DFT results

Calculations on RhBi4 in #125 with DFT-r2SCAN yield a V/N of 27.4 A^3/atom.
With DFT-HSE06, we obtain for BeHgS2 in #160 a V/N of 19.6 A^3/atom.
With r2SCAN+SOC, we obtain for CaPt3P in #107 a V/N of 17.4 A^3/atom.
With DFT-r2SCAN, we obtain for Pd8AuIn2 in #12 a V/N of 16.0 A^3/atom.
Calculations on AlB3N3P in Imm2 with rev-vdW-DF2 yield a V/N of 15.1 A^3/atom.
With DFT-PBEsol, we obtain for Ta6Nb in R-3 a V/N of 17.7 A^3/atom.
Calculations on Ir2PtCo3 in P4/mmm with PET-OMat-S (machine-learned potential) yield a V/N of 12.8 A^3/atom.
With DFT-r2SCAN, we obtain for K2CeCu2S4 in C2/m a V/N of 22.5 A^3/atom.